crystal; space group; system; theory; remark; result
monoclinic HfO2(-111) fluorinated to 18.3 F atoms/nm²; -; "F atom (bonded to C; F-C 1.35 Å) of intact adsorbed hexafluorobutadiene, adsorbate coverage of 0.76 per nm²"; r2SCAN on r2SCAN+rVV10 geometries; the surface is metastable, as it has a lower form; "Bader charge of F (ground state) -0.64 e; Bader charge of F (with the core hole, counting its charge) 0.07 e; adsorbate's gain of Bader electrons with the core hole (which overstates the charge transfer) 0.04"
bare NiSi (010) substrate (Pnma axes, b < a, c); -; "F atom (bonded to Si of the surface; one of 2 alike) of reacted SF4 (split into F2S (on Ni) and 2 × F (on Si)), adsorbate coverage of 0.89 per nm²"; r2SCAN on r2SCAN+rVV10 geometries; "the thin slab distorts; the surface is metastable, as it has a lower form; other products may be lower"; "Bader charge of F (ground state) -0.86 e; Bader charge of F (with the core hole, counting its charge) -0.07 e; adsorbate's gain of Bader electrons with the core hole (which overstates the charge transfer) 0.30; range of the initial-state F 1s shifts over the like atoms (highest less lowest) 0.13 eV"
hafnium diboride; P6/mmm, hexagonal; diffusion of interstitial fluorine, rate-limiting transition state for 3D diffusion, F adjacent to 2 B; r2SCAN; -; "Bader charge of F -1.04 e; Bader volume of F 7.4 Å³"
clean m-ZrO2(-111); -; "F atom (bonded to C; F-C 1.36 Å) of intact adsorbed hexafluorobutadiene, adsorbate coverage of 0.75 per nm²"; r2SCAN on r2SCAN+rVV10 geometries; at best metastable, as a reacted form is lower; "Bader charge of F (ground state) -0.66 e; Bader charge of F (with the core hole, counting its charge) 0.06 e; adsorbate's gain of Bader electrons with the core hole (which overstates the charge transfer) 0.26"
gallium nitride; -; pair made of calcium replacing gallium and fluorine replacing nitrogen, charge -1, atom: F with 2 Ga at 1.88 to 2.11 Å and 1 Ca at 2.14 Å, part of the defect; r2SCAN; -; Bader charge of F (ground state) -0.84 e
clean Mo(110) surface; -; F atom (bonded to Ta) of intact adsorbed TaF5, adsorbate coverage of 0.89 per nm²; r2SCAN on r2SCAN+rVV10 geometries; partly dissociated, with a bond stretched by over 18%; "Bader charge of F (ground state) -0.64 e; Bader charge of F (with the core hole, counting its charge) 0.02 e; adsorbate's gain of Bader electrons with the core hole (which overstates the charge transfer) 0.81"
an extra F atom in amorphous Ru80P20; -; in one cell, at the highest saddle of the easiest endless path, with nearby atoms Ru 2.00, Ru 2.12, P 2.16 Å away; r2SCAN; a learned potential made the glass; "Bader charge of F -0.74 e; rough partial volume of F 13.9 Å³; largest displacement of a host atom (one of P) 1.25 Å"
hexagonal La2O3(0001) hydroxylated to 10.0 OH groups/nm²; -; "F atom (in F5W; bonded to W, and to La of the surface) of the adsorbed product of the step O-H* + WF6 → O-WF5* + HF, adsorbate coverage of 0.83 per nm²"; r2SCAN on r2SCAN+rVV10 geometries; "one of several forms of this termination; the surface is metastable, as it has a lower form; the product may have lower forms; a little less sure, as it converged slowly"; "Bader charge of F (with the core hole, counting its charge) -0.03 e; adsorbate's gain of Bader electrons with the core hole (which overstates the charge transfer) 0.21"
uncovered (111) face of Y2O3 in its bixbyite form; -; "F atom (in F5Mo; bonded to Mo; F-Mo 1.84 Å; one of 3 alike) of reacted MoF6 (split into F5Mo (on O and Y) and F (on Y)), adsorbate coverage of 0.52 per nm²"; r2SCAN on r2SCAN+rVV10 geometries; other products may be lower; "Bader charge of F (ground state) -0.56 e; range of the initial-state F 1s shifts over the like atoms (highest less lowest) 0.42 eV"
molybdenum phosphide; P-6m2, hexagonal; diffusion of interstitial fluorine, highest-energy TS for 3D migration, F coordination: 1 P + 1 Mo; r2SCAN; -; "Bader charge of F -0.89 e; Bader volume of F 8.0 Å³"
bare β-Si3N4(0001); -; "F atom (bonded to Si of the surface; one of 3 alike) of reacted octafluorocyclobutane (split into C4F5 (on N and Si) and 3 × F (on Si)), coverage 0.67 per nm²"; r2SCAN on r2SCAN+rVV10 geometries; "the surface is metastable, as it has a lower form; other products may be lower"; "Bader charge of F (ground state) -0.83 e; Bader charge of F (with the core hole, counting its charge) -0.03 e; adsorbate's gain of Bader electrons with the core hole (which overstates the charge transfer) 0.18; range of the initial-state F 1s shifts over the like atoms (highest less lowest) 0.39 eV"
fluorinated wurtzite ZnO(10-10) (F coverage 11.9 nm⁻²); -; "surface F atom (bonded to Zn, and to Al of the adsorbate; 0.1 Å below the adsorbate-free surface's top heavy atom) beside reacted AlMe2Cl (split into C2H6Al (on F, O and Zn) and Cl (on Zn)), adsorbate coverage of 0.75 per nm²"; r2SCAN on r2SCAN+rVV10 geometries; "the surface is metastable, as it has a lower form; other products may be lower"; "Bader charge of F (ground state) -0.84 e; Bader charge of F (with the core hole, counting its charge) -0.05 e"
pristine (010) facet of β-phase Ga2O3; -; F atom (bonded to Ga of the surface) of reacted WF6 (split into F5W (on Ga and O) and F (on Ga)), adsorbate coverage of 0.73 per nm²; r2SCAN on r2SCAN+rVV10 geometries; "the surface is metastable, as it has a lower form; other products may be lower"; "Bader charge of F (ground state) -0.73 e; Bader charge of F (with the core hole, counting its charge) 0.03 e; adsorbate's gain of Bader electrons with the core hole (which overstates the charge transfer) 0.22"